DFT results

Compound	Space group	System	observed	Theory	Remark	Result
OH-terminated amorphous HfO2 (6.7 OH nm⁻²)	-	band of the bend of OH bonded to two Hf (the highest in wavenumber of 4 such; one mode per cell) at the reacting site before the step O-H* + HfCl4 → O-HfCl3* + HCl, in-plane cell area of 1.2 nm²	-	r2SCAN+rVV10	such values missed their lab check in r2SCAN+rVV10; one small patch, and a learned potential made the glass	harmonic wavenumber 929 cm-1; harmonic wavenumber with D in place of H 690 cm-1
Ta3N5	No. 63	Mn_Ta, 8f site, 6-fold N coordination, ⟨d⟩ = 2.09 Å	-	DD-RSH-CAM	a charge may not be stable; a further charge may be stable; this method missed its lab check	highest stable charge 2 e
CH3CH2OH* → CH3CH2O* + H* on Ir(111) with 2.5 Me-amd per nm²	-	1.61 nm² cell, Me-amd: N,N'-dimethylacetamidinate	-	harmonic transition-state theory on RPBE//rev-vdW-DF2	any barrier to entering the layer is left out	log10 of the reaction probability per collision from the gas (300 °C, if the layer doesn't block it) -11.7
tetragonal (P4mm) BaTiO3(001) sandwiched between short-circuited Pt(001) electrodes	-	N = 17 cation planes, BaO-terminated, fcc Pt with the film's in-plane lattice constant, sharp-interface single-domain model, Sr on all terminal cation sites of the top interface	-	LDA on r2SCAN+rVV10 geometries	not checked against measurements; such voltages were far off in lab checks, mostly with the wrong sign	built-in voltage (top electron barrier minus bottom, at zero displacement field) -0.17 V
Si monomer on Al(100)	-	-	-	r2SCAN+rVV10	-	distance to the nearest Al atom (at its lowest site) 2.56 Å; height above the clean surface's outermost atom (at its lowest site) 1.60 Å; magnitude of its Hirshfeld spin moment (at its lowest site) 0.00 μB
fluorinated (0001)-oriented α-phase Al2O3 with 15.3 bridging F nm⁻², loaded with 2.9 HF nm⁻²	-	surface area of 1.37 nm² per cell	-	r2SCAN+rVV10	a rebuilt layer, which a real surface needn't reach	mean length of the intact back bonds to O before the modification (surface Al bonded to 1 F of the added atoms) 1.919 Å; mean length of the intact back bonds to O after the modification (surface Al bonded to 1 F of the added atoms) 1.909 Å
diamond cubic Si	-	O_Si, μ_tot(q = 0) = 0 μB, μ_tot(q = -1) = 1 μB	Si (Fd-3m): defect level above the valence band = 0.03 eV (for O, acceptor), defect level below the conduction band = 0.16 eV (for O, acceptor (-/0), off-centre substitutional site)	HISS	it has rearranged away from the named sites; this method missed its lab check	transition level above valence band (0/-1) 1.02 eV; transition level below conduction band (0/-1) 0.40 eV
quartz-type GeO2	-	nearest-neighbor F_O–Hf_Ge pair, charge 0, spin 1/2, about C1 symmetry, nucleus: O with 2 Ge at 1.74 to 1.75 Å, 1.75 Å from the atom with the most spin	-	DD-PBE0 on HSE06 geometries	this charge is never the stable one	isotropic ¹⁷O hyperfine coupling a -34.0 MHz; axial ¹⁷O hyperfine coupling b (A∥ = a + 2b) -14.2 MHz; quadrupole coupling eQVzz/h of ¹⁷O -7.60 MHz; net spin on the atom (in its Voronoi cell) 0.078 electrons
rutile SnO2	P42/mnm	Ta migration by the vacancy mechanism, path: the lowest for long-range travel along one line, on Sn's site, paired with a vacancy of Sn, charge -3	-	PBEsol	not checked against measurements	lowest principal value of the saddle's elastic dipole less the ground state's orientation average (positive if it expands the crystal) -10.4 eV; middle principal value of the saddle's elastic dipole less the ground state's orientation average (positive if it expands the crystal) -6.9 eV; highest principal value of the saddle's elastic dipole less the ground state's orientation average (positive if it expands the crystal) 16.2 eV
fourth intermediate in the aqueous cleavage of the Si-N bond of Si(NH2)F2-N(SiH3)2 (a cluster model of silicon nitride) by H2PO4⁻	-	3 further explicit waters, etchant at 1 mol/L, associative path; at this point: adduct	-	ωB97M-V/SMD//B3LYP-D4	-	Si-N Wiberg bond order (bond to the leaving group) 0.61; intrinsic atomic orbital charge on the central Si 1.84 e; intrinsic atomic orbital charge on the leaving N -1.32 e
Al(C2H5)3 adsorbed on the CH3-precovered Al-terminated Al3Ta(110) surface (7.2 CH3/nm²)	-	in-plane cell area 1.4 nm²	-	optB88-vdW//rev-vdW-DF2	the same calculation in rev-vdW-DF2 missed its lab check on clean surfaces; it may split as it lands; the layer has a lower arrangement that the search missed	adsorption energy (negative if bound) -0.84 eV
intermediate in the aqueous cleavage of the Si-O bond of SiH(CH3)2-OSiH3 (a cluster model of a silylated oxide or low-k film) by HF2⁻	-	3 further explicit waters, etchant at 1 mol/L, associative path; at this point: adduct	-	B3LYP-D4/C-PCM	-	Si-O distance (bond to the leaving group) 1.996 Å; Si-F distance (new bond) 1.792 Å; angle between the new bond and the bond to the leaving group 173 degrees